Simulation summary

crystal & system & theory & remark & result \\
\hline
M-phase (P21/c) Hf0.5Zr0.5O2 (-101) film with 8 layers of metal ions and vacuum on both sides & Hf and Zr in alternate planes, with 1 NH3 taken up on each face per 35 Å² cell & r2SCAN+rVV10 & the same calculation in HSE06 missed its lab check; sensitive to the arrangement of H; the k-mesh can miss a band edge & ionisation energy I from bulk E_v (mean of top and bottom faces) 5.62 eV \\
substrate-free ZrO2 film 6 cation layers thick, cut parallel to the (010) plane of the antipolar Pbca crystal & indexed on a 10.1 × 5.3 × 5.1 Å cell, with 2 HF taken up on each face per 51 Å² cell & r2SCAN+rVV10 & not checked against measurements; sensitive to the arrangement of H; the k-mesh can miss a band edge & ionization energy averaged over both surfaces 7.69 eV; electron affinity averaged over both surfaces 3.42 eV; calculated energy gap (counting any surface states) 4.27 eV \\